Crystal, Case, Method, Remark, Result
gas-phase reaction AsPh3 → AsPh2 + Ph, -, a collision-limit estimate on CCSD(T)//PBE0-D3(BJ), not checked against measurements, "upper-bound log10 k(p→∞) at 200 °C, with k in s⁻¹ -13.9; upper-bound log10 k(p→∞) at 300 °C, with k in s⁻¹ -7.9; upper-bound log10 k(p→∞) at 400 °C, with k in s⁻¹ -3.6"
Ru in place of one Si atom 4.2 Å below the Ru/Si-terminated CsCl-type RuSi(110) surface, -, RPBE on rescaled rev-vdW-DF2 geometries, the same calculation in rev-vdW-DF2 missed its lab check on pure metals, "E_sub (Ru replacing Si, solid Ru and Si as references) 2.86 eV"
bare Ru(0001), "C atom (bonded to 2 O and C) of intact adsorbed acetic acid, coverage 0.99 per nm²", r2SCAN+rVV10, -, "smallest bonded C–O distance 1.24 angstrom; largest bond length d(C–O) 1.31 angstrom; bond length d(C-C) 1.49 angstrom; height along the surface normal, measured from the adsorbate-free slab's topmost heavy atom 3.1 angstrom"
dissociative electron attachment to gas-phase SiHBr2I yielding SiHBrI⁻ + Br, -, B2GP-PLYP-D3(BJ)//ωB97X-D3(BJ), not checked against measurements, thermodynamic threshold (T = 0 K) 1.17 eV
"H/Si(110) surface, H-covered everywhere but the reaction site", "reaction GeH3CH3(g) → GeH2CH3* + H* (dissociative adsorption) at two bonded surface atoms (bare Si and bare Si), 1.25 nm² slab cell", transition-state theory on r2SCAN+rVV10, this method missed its lab check on barriers, "log10 k (s⁻¹) for barrier crossing from the adsorbed state, 800 °C 10.5; log10 k (s⁻¹) for barrier crossing from the adsorbed state, 1000 °C 10.8"
"polar orthorhombic (Pca21) ZrO2 with Y on 12.5% of the cation sites, Ce on 6.25% of the cation sites and compensating vacancies on 3.12% of the O sites", "stress-free, one quasi-random Zr26Y4Ce2O62 cell", GGA-PBEsol, the polar phase is strongly distorted, "one third of the trace of the static dielectric tensor at fixed strain 30.9; clamped static relative permittivity along a (long axis) 24.4; low-frequency dielectric constant along [010], clamped cell 29.9; εcc(0) at fixed strain, c being the polar axis 38.5"
dissociation of adsorbed SiCl into adsorbed Cl and Si on the Ni/Si-terminated NiSi(111) surface, -, harmonic transition-state theory on RPBE//rev-vdW-DF2, -, "log10 of the forward rate coefficient in s⁻¹ at 200 °C 4.2; log10 of the forward rate coefficient in s⁻¹ at 300 °C 5.6; log10 of the forward rate coefficient in s⁻¹ at 400 °C 6.6; 300 °C reverse rate constant per site at unit coverages, log10(k/s⁻¹) 2.8"
"fluorinated anatase TiO2(101), with 10.3 F per nm²", "ligand transfer F* + TiCl4 → Cl* + TiFCl3, which hands Cl to a top Ti atom (originally bonded to 4 O and 2 F), lateral cell area of 1.16 nm²", r2SCAN+rVV10, this method missed its lab check on barriers; a lower path may exist, "intrinsic activation energy (relative to the adsorbed reactant) 0.76 eV; ETS − E_separated reactants 0.37 eV; reverse activation energy from the adsorbed products 0.80 eV; overall barrier height with desorption, max(Ej − Ei) for state j after state i 0.76 eV"